Calculations on Sr2TiSnO6 in P4/mmm with SCAN (remark: doubtful) yield a hole eff. mass (directional harmonic avg.) of 1.119 m0.
With DFT (PBEsol), we obtain for MgScGaO4 in R3m a hole eff. mass (directional harmonic avg.) of 1.458 m0.
With DFT (r2SCAN), we obtain for Cs2LiScCl6 in R-3m a hole eff. mass (directional harmonic avg.) of 1.762 m0.
Calculations on SrSc2TiO6 in R3 with RPBE (remark: doubtful) yield a hole eff. mass (directional harmonic avg.) of 2.304 m0.